DFT results

CaCu3Si2 (P63/mmc) | vdW-DF-cx (remark: doubtful: it includes the strain energy of another functional's geometry) | energy relative to the P6/mmm structure: -29.15 meV/atom